- AgBiSn2 (P4/mmm, No. 123): r2SCAN+rVV10 optical dielectric constant (real part, 633 nm) -27, imaginary relative permittivity (2nk) at 633 nm 25
- Au4InY5 (P4/mmm, No. 123): DFT-r2SCAN optical dielectric constant (real part, 633 nm) -2.7, imaginary relative permittivity (2nk) at 633 nm 11
- NiRh2 (Immm, No. 71): DFT-r2SCAN optical dielectric constant (real part, 633 nm) -28, imaginary relative permittivity (2nk) at 633 nm 32
- HfZrPd2Cu2Al2 (P-4m2): DFT-r2SCAN optical dielectric constant (real part, 633 nm) -2.4, imaginary relative permittivity (2nk) at 633 nm 13
- PSU2 (R-3m, No. 166): DFT-r2SCAN optical dielectric constant (real part, 633 nm) 0.49, imaginary relative permittivity (2nk) at 633 nm 8.2
- Zr4Cu3P8 (P-4m2): DFT-r2SCAN optical dielectric constant (real part, 633 nm) 3.7, imaginary relative permittivity (2nk) at 633 nm 22
- B2GaPt9Y3 (P-3m1, No. 164): DFT-r2SCAN optical dielectric constant (real part, 633 nm) 2.9, imaginary relative permittivity (2nk) at 633 nm 27
- Al2Pd9Pt (P4/mmm, No. 123): DFT-r2SCAN optical dielectric constant (real part, 633 nm) -12, imaginary relative permittivity (2nk) at 633 nm 19
- europium dicarbide (I4/mmm, No. 139): DFT-r2SCAN optical dielectric constant (real part, 633 nm) 0.12, imaginary relative permittivity (2nk) at 633 nm 2.6
- Co2RhV (P4/mmm, No. 123): DFT-r2SCAN optical dielectric constant (real part, 633 nm) 1.6, imaginary relative permittivity (2nk) at 633 nm 50
- LaMgSn2 (I-42m, No. 121): DFT-r2SCAN optical dielectric constant (real part, 633 nm) 1.1, imaginary relative permittivity (2nk) at 633 nm 31
- AgLaSi (P63mc, No. 186): DFT-r2SCAN optical dielectric constant (real part, 633 nm) 0.15, imaginary relative permittivity (2nk) at 633 nm 15